formula & symmetry & case & functional & remark & result \\
\hline
Rb6BiAs & P4/mmm & at 4.5 GPa & PBE+D3(BJ) & doubtful & hole effective mass m_h* harmonically averaged over directions 0.795 m_e \\
Al1 Co1 Mn1 Si1 & F-43m & uniaxially strained by +0.75% along [111] & PBE & - & average Fermi velocity 3.075 10⁵ m/s; strain energy per atom 0.570 meV per atom; tension-positive uniaxial stress 2.149 GPa \\